When SrMnO₄ (strontium manganate(VI)) (space group I4₁/a) is calculated with r2SCAN, the crystal density is 4.17 g/cm^3, the E_compound − E_competing phases is 36 meV per atom, the crystal binding energy relative to isolated atoms is 4.89 eV per atom and the electronic DOS g(EF) is 0.45 per eV per atom. When ZrMn₂Ir₃ (space group P-3m1) is calculated with r2SCAN, the maximum on-site magnetic moment is 3.77 μB, the saturation magnetisation μ_0M_s is 0.04 T, the magnitude of the spin polarisation P at the Fermi energy is 20 % and the ferromagnetic stabilization energy relative to the lowest competing magnetic order is -137 meV per magnetic atom. We ran r2SCAN on SrIr5Ge3 (space group P4/nmm) and found that its ΔHf is -0.31 eV per atom. When K₃Mg₄Ga₄(NO)F₂₄·H₂O (space group P1) is calculated with HSE06, the calculated E_gap is 3.29 eV. When Bi₂FeO₅ (space group P2₁) is calculated with r²SCAN+U+rVV10, the magnetic moment is 0.00 μB per atom. When Ca₃CSe (space group C2/m) (no spin) is calculated with r2SCAN, the ΔHf is -0.96 eV per atom. We ran HSE06 on LiCuO₂ (space group Fd-3m) and found that its maximum on-site magnetic moment is 1.08 μB, its saturation magnetisation μ_0M_s is 0.69 T and its ferromagnetic stabilization energy relative to the lowest competing magnetic order is 25 meV per magnetic atom. When Ag₂Fe₂ZrO₅ (space group P-1) is calculated with r²SCAN+U, the crystal density is 6.54 g/cm^3, the E_compound − E_competing phases is 134 meV per atom and the electronic DOS g(EF) is 0.05 per eV per atom. We ran r2SCAN on La2HfO4 (space group R-3m) and found that its volume is 17.5 Å³ per atom. We ran r2SCAN on C15 LaNi₂ and found that its crystal density is 8.71 g/cm^3, its E_compound − E_competing phases is 25 meV per atom, its crystal binding energy relative to isolated atoms is 4.66 eV per atom and its electronic DOS g(EF) is 0.50 per eV per atom. When AlWO3 (space group R-3) is calculated with r2SCAN, the bulk elastic modulus is 277 GPa. When ZrTa₂O₆(O₂) (space group F222) is calculated with r2SCAN, the magnetic moment is 0.00 μB per atom.